First-principles data

## Cs2KOCl in P4/mmm
r2SCAN results
cell volume per atom: 34.5 Å3/atom